V2GeC (space group P63/mmc)
functional: anisotropic Eliashberg theory in r²SCAN
r2SCAN superconducting critical temperature from the anisotropic Eliashberg equations: 3.1 K

rock-salt TiN (space group Fm-3m)
functional: anisotropic Eliashberg theory in r²SCAN
r2SCAN superconducting critical temperature from the anisotropic Eliashberg equations: 12.1 K
expt.: superconducting temperature 5.6 K (rock-salt (B1))

La4Ni3Sn4 (space group R3)
functional: anisotropic Eliashberg theory in r²SCAN
r2SCAN superconducting critical temperature from the anisotropic Eliashberg equations: 3.8 K

Ti4ZnGa5 (space group P4/m)
functional: anisotropic Eliashberg theory in r²SCAN
r2SCAN superconducting critical temperature from the anisotropic Eliashberg equations: 0.0 K